* β-Ga2O3 (space group C2/m), S on O's site next to a vacancy of O, charge +1, spin 1/2, on the O site with 3 Ga at a mean 1.91 Å and the O site with 3 Ga at a mean 1.91 Å, about C1 symmetry: HSE (remark: this charge is never the stable one) net unpaired spin on all gallium atoms combined 0.61 electrons, net unpaired spin on all oxygen atoms combined 0.32 electrons, net unpaired spin on all sulfur atoms combined 0.07 electrons
* GaP, Sn dopant on a P site, q = 0, S = 1/2, approximately C1 symmetry: DD-PBE0 on HSE06 geometries net unpaired spin on all gallium atoms combined 0.31 electrons, net unpaired spin on all phosphorus atoms combined 0.43 electrons, net unpaired spin on all tin atoms combined 0.25 electrons